| crystal | space group | case | theory | remark | result |
|---|---|---|---|---|---|
| Sr₅BaSSe₃Te₂ | Cm | - | DFT (PBEsol) | - | volume per atom 32.1 Å3/atom |
| Ca₂SiGeO₆ | Fm3̄m | - | DD-RSH-CAM | - | calculated band gap 5.88 eV |
| chalcopyrite SnCdAs₂ | - | (110)-plane biaxial strain: -0.8% | DFT-LDA | - | strain energy E_s 1.195 meV per atom; mean biaxial stress (tension positive) -0.886 GPa |
| In₄Ni | Pm3̄m | - | SOGGA | without LO-TO splitting | highest-frequency Γ mode without LO–TO splitting 293 1/cm |
| Ag₂LaLiP₂ | P3̄m1 | - | DFT (PBEsol) | - | arithmetic mean of the Voigt and Reuss shear moduli 37.42 GPa; Hill Young's modulus E_H 98.35 GPa; c11 185.1 GPa; c12 59.26 GPa; c13 43.69 GPa; c33 140.1 GPa |
| GeZr₂TiO₈ | Cmm2 | - | hybrid DFT (HSE06) | - | calculated band gap 3.85 eV |
| MgRb₂Cl₄ | I4/mmm | - | DFT (r2SCAN) | - | static dielectric constant 6.7 |
| YIrCoSi2 | I-4m2 | - | DFT (r2SCAN) | - | phonon contribution to the basal-plane electrical resistivity at 300 K 20.74 μΩ cm; c-axis ρ_e-ph at 300 K 9.534 μΩ cm; total EPC strength λ 0.230; electronic mean free path ℓ at 300 K 11.99 nm |
| MoTi₄Nb₃ | P4/mmm | - | DFT (r2SCAN) | - | volume per atom 17.0 Å3/atom |
| MoTa₂CN₂ | Ama2 | - | DFT (PBEsol) | - | N(E) within ~0.4 eV of E_F 0.211 states/eV per atom; arithmetic mean of the Voigt and Reuss shear moduli 175.1 GPa; Hill Young's modulus E_H 443.6 GPa; Poisson's ratio (Voigt–Reuss–Hill average) 0.267; longitudinal acoustic velocity (polycrystalline average) 6.670 km/s; v_t (polycrystal) 3.762 km/s |
| Al₃InP₂As₂ | R3m | (0001)-plane biaxial strain: +1% | PBEsol+D3(BJ) | - | calculated minimum direct energy gap 1.653 eV |
| TiZrSr₂O₆ | C2/m | +1.6% (001) biaxial strain, out-of-plane dimension fixed | r2SCAN+D3(BJ)-ATM | - | static dielectric constant 129.2 |